Calculated properties

B2 MgAu by WC → mean density of states in a window of roughly ±0.4 eV centred on EF 0.274 states/eV per atom
HfTiGe2Si2 (P2), 2 + 2 superlattice by WC → mean density of states in a window of roughly ±0.4 eV centred on EF 0.345 states/eV per atom
Sn4S4Se3Te (P3m1) by LDA → mean density of states in a window of roughly ±0.4 eV centred on EF 0.171 states/eV per atom
C2 N4 Nb3 Ta3 (Pmm2, #25), 2/2 superlattice by GGA-PBEsol → mean density of states in a window of roughly ±0.4 eV centred on EF 0.376 states/eV per atom
ZrNbC2 (P4/mmm) by GGA-PBE → mean density of states in a window of roughly ±0.4 eV centred on EF 0.313 states/eV per atom
MnP-type PdSi (Pnma) by optB88-vdW → mean density of states in a window of roughly ±0.4 eV centred on EF 0.273 states/eV per atom
La2BiO2 (I4/mmm) by r²SCAN (remark: doubtful) → mean density of states in a window of roughly ±0.4 eV centred on EF 0.156 states/eV per atom
Pt by rSCAN → mean density of states in a window of roughly ±0.4 eV centred on EF 1.501 states/eV per atom
rutile-type WO2 by PBE+D3(BJ)-ATM → mean density of states in a window of roughly ±0.4 eV centred on EF 0.276 states/eV per atom
Sn1 Ti2 (P63/mmc, #194) by LDA → mean density of states in a window of roughly ±0.4 eV centred on EF 0.927 states/eV per atom
Fe6NiPt (P4/mmm), 2 + 2 superlattice by GGA-PBEsol → mean density of states in a window of roughly ±0.4 eV centred on EF 1.032 states/eV per atom, near-EF spin polarization -45.73 %, maximum site-projected spin moment 2.745 Bohr magnetons
Fe1 Mn1 Ni2 (P-6m2, #187), 1/1 superlattice by r²SCAN → mean density of states in a window of roughly ±0.4 eV centred on EF 0.819 states/eV per atom, near-EF spin polarization -41.16 %, maximum site-projected spin moment 3.052 Bohr magnetons
Ag1 Mo2 Ni1 (Pmm2, #25) by GGA-PBE → mean density of states in a window of roughly ±0.4 eV centred on EF 0.836 states/eV per atom
Nb1 Sb4 Ta1 (P2/m, #10), 1/1 superlattice by r²SCAN+rVV10 → mean density of states in a window of roughly ±0.4 eV centred on EF 0.184 states/eV per atom
Ni1 Pt1 Si2 (Pmn21, #31) by GGA-PBE → mean density of states in a window of roughly ±0.4 eV centred on EF 0.272 states/eV per atom
Co2 Ge1 Si1 (Pmn21, #31) by GGA-PBEsol → mean density of states in a window of roughly ±0.4 eV centred on EF 0.618 states/eV per atom, near-EF spin polarization -16.12 %, maximum site-projected spin moment 0.282 Bohr magnetons
Co1 Cu1 Ni1 (P3m1, #156) by LDA → mean density of states in a window of roughly ±0.4 eV centred on EF 1.096 states/eV per atom, near-EF spin polarization -58.19 %, maximum site-projected spin moment 1.527 Bohr magnetons
Ge2 S3 Se4 Sn2 Te1 (P3m1, #156), 2/2 superlattice by rev-vdW-DF2 → mean density of states in a window of roughly ±0.4 eV centred on EF 0.336 states/eV per atom
Zr2S2TeSe (P3m1) by optB88-vdW → mean density of states in a window of roughly ±0.4 eV centred on EF 0.184 states/eV per atom
Ir1 Pd1 (P-6m2, #187), 1/1 superlattice by RPBE → mean density of states in a window of roughly ±0.4 eV centred on EF 1.698 states/eV per atom
As1 Ga1 In1 N1 (Pmm2, #25) by GGA-PBE → mean density of states in a window of roughly ±0.4 eV centred on EF 0.216 states/eV per atom
Cu3 Ir1 Ni1 Pt1 (P3m1, #156), 2/2 superlattice by GGA-PBE (remark: doubtful) → mean density of states in a window of roughly ±0.4 eV centred on EF 0.916 states/eV per atom, maximum site-projected spin moment 0.635 Bohr magnetons
TiMoN2 (P-6m2) by r²SCAN → mean density of states in a window of roughly ±0.4 eV centred on EF 0.465 states/eV per atom
C1 N1 Zr3 (R32, #155) by GGA-PBE → mean density of states in a window of roughly ±0.4 eV centred on EF 0.609 states/eV per atom
S1 Se1 Ti2 (P21/c, #14), 2/2 superlattice by LDA (remark: doubtful: the average over energy may be far from the value at the Fermi level itself, and can even change the other way) → mean density of states in a window of roughly ±0.4 eV centred on EF 0.622 states/eV per atom
Pd1 Pt1 S1 Se1 Te2 (Pm, #6), 1/1 superlattice by PBE+D3(BJ) → mean density of states in a window of roughly ±0.4 eV centred on EF 0.369 states/eV per atom
Ge2 Ni2 Pt1 Ru1 Si2 (Pm, #6), 1/1 superlattice by GGA-PBEsol (remark: doubtful: the average over energy may be far from the value at the Fermi level itself, and can even change the other way) → mean density of states in a window of roughly ±0.4 eV centred on EF 0.351 states/eV per atom
Al2 As2 Ga1 N2 Sb1 (P3m1, #156), 1/1 superlattice by GGA-PBEsol → mean density of states in a window of roughly ±0.4 eV centred on EF 0.139 states/eV per atom
Co1 Cu2 Ni2 Rh1 (Pmm2, #25), 1/1 superlattice by GGA-PBEsol → mean density of states in a window of roughly ±0.4 eV centred on EF 1.221 states/eV per atom, near-EF spin polarization -49.21 %, maximum site-projected spin moment 1.705 Bohr magnetons
NbMoS4 (P-6m2) by PBE+D3(BJ) (remark: doubtful) → mean density of states in a window of roughly ±0.4 eV centred on EF 0.358 states/eV per atom
Ag1 Cd1 (P-6m2, #187), 1/1 superlattice by LDA → mean density of states in a window of roughly ±0.4 eV centred on EF 0.300 states/eV per atom
TaNbAsP (Pmn21), 2 + 2 superlattice by GGA-PBE → mean density of states in a window of roughly ±0.4 eV centred on EF 0.251 states/eV per atom